At the PBEsol level, a neutral palladium-on-zinc antisite in PdCuZn2 (Fm-3m) (32-atom cell) shows a density of states within about 0.4 eV of the Fermi level of 0.336 states/eV per atom. According to HSE06, Fe3Ni3Pt8In2 (Fmm2) has a density of states within about 0.4 eV of the Fermi level of 0.305 states/eV per atom, a spin polarisation near the Fermi level of -29.05 % and a largest spin moment on one atom of 3.737 μB. According to LDA, a CuGe2As3(1 0 0) slab (Imm2) (7.9 Å film) has a density of states within about 0.2 eV of the Fermi level of 0.254 states/eV per atom. According to r2SCAN, AgBC4N4 (P-43m) (remark: doubtful) has a hole mass (harmonic mean over directions) of 4.626 m_e. According to HSE06, tantalum on the zirconium site (site 2 of 3) in Zr3TiSb2As2 (P3m1) (1 in 12) has a density of states within about 0.4 eV of the Fermi level of 0.262 states/eV per atom. According to HSE06, CoPt3Ni2Al5Cd (P1) (far pair) (remark: not the ground state) has a density of states within about 0.4 eV of the Fermi level of 0.226 states/eV per atom, a spin polarisation near the Fermi level of 1.88 %, a net spin moment of the cell of 4.002 μB and a largest spin moment on one atom of 1.783 μB. According to AM05, a LaNiCu2(0 0 1) slab (P-1) (12.0 Å film) has a density of states within about 0.2 eV of the Fermi level of 0.634 states/eV per atom. At the r2SCAN level, a LaIr2PdAl4(10-10) slab (R-3m) (6.1 Å film) shows a surface energy of 1.63 J/m². According to r2SCAN, a LaIr2GeP(1 0 0) slab (P4/nmm) (4.1 Å film) has a mean distance to the nearest neighbour of 2.482 Å, a distance between the film's outermost nuclei of 2.275 Å and a shortest distance between two atoms of 2.280 Å. At the r2SCAN+rVV10 level, a 2D sheet of WSnS4 (Cm) (4 layers) shows a density of states within about 0.2 eV of the Fermi level of 0.258 states/eV per atom. At the LDA level, a RuPt(11-20) slab (P-6m2) (4.1 Å film) (remark: doubtful: it includes the strain energy of another functional's geometry) shows a surface energy of 2.85 J/m². According to MACE-MPA-0 (machine-learned potential), BaSrAu4Al2Sn2 (Imma) has a formation energy of -0.62 eV per atom. According to PBEsol, iron on the cobalt site (6-fold site) in Mg2LaCo9 (R-3m) (3.7% Fe) has a lattice constant a of 4.857 Å, a lattice constant c of 23.43 Å, a mean distance from the doped site to its 6 nearest neighbours of 2.378 Å and a change in volume per atom of 0.209 %. According to HSE06, a (100)-oriented slab of Ca2Cu2Ga (about 8 Å thick) has a theoretical band gap of 0.00 eV. At the r2SCAN+rVV10 level, TaCuZn2 (Cmmm) shows a volume of 13.9 Å³ per atom. According to r2SCAN, oxygen on the nitrogen site (site 5 of 8) in YSc4In3N8 (Pm) (1 in 16) has a theoretical widest gap near the Fermi level of 1.639 eV and a theoretical gap between filled and empty levels of 0.000 eV. At the rSCAN level, Ba3P2S8 (P-3m1) (remark: doubtful: it includes the strain energy of another functional's geometry) shows a formation energy of -1.49 eV per atom. According to r2SCAN, Cr substituting for Mo (next to 2 Mo, 4 Nb and 2 Ti) in TiNb2Mo5 (I4/mmm) (5% Cr) has a lattice constant a of 6.354 Å, a lattice constant c of 6.350 Å, a mean distance from the doped site to its 8 nearest neighbours of 2.725 Å and a change in volume per atom of -0.737 %. According to PBEsol, a neutral gold vacancy (12-fold site) in Au7AgGa2Sb2 (I4/mmm) (24-atom cell, from the pure elements) has a formation energy of 0.68 eV. At the r2SCAN+rVV10 level, an ilmenite-type CaSnO3(11-20) slab (8.3 Å film) shows an electron affinity of 3.86 eV. At the HISS level, a VRu3(10-10) slab (P63/mmc) (14.0 Å film) shows a theoretical band gap of 0.00 eV. At the SevenNet-l3i5 (machine-learned potential) level, InAuSb2 (P3m1) (remark: doubtful: it relaxed to a cell whose proportions differ from the given one's by over 8%) shows a volume of 33.6 Å³ per atom. According to r2SCAN, Cu4In3Sn3BiSb (Pm) has a mean distance from Sb to its 4 nearest neighbours of 2.743 Å and a mean distance from Bi to its 4 nearest neighbours of 2.880 Å. At the PET-OMat-S (machine-learned potential) level, cobalt on the copper site (site 6 of 6) in Cu11Sb3 (Pm) (1 in 22) shows a substitution energy of 0.46 eV.